Simulation summary

Compound	Space group	Case	Method	Remark	Lowest principal value of the elastic dipole difference, saddle point minus orientation-averaged ground state (positive = expansive) [eV]	Middle principal value of the elastic dipole difference between the transition state and the orientational average of the ground state, positive for expansion [eV]	max. principal value of the migration dipole tensor, transition state minus orientational average of the ground state (> 0 for expansion) [eV]
zinc-blende ZnS	F-43m	Ge migration by the interstitial mechanism, path: the lowest for long-range travel, charge 0	DD-r2SCAN	a rival form or path lies close; not checked against measurements	-8.1	-2.2	3.7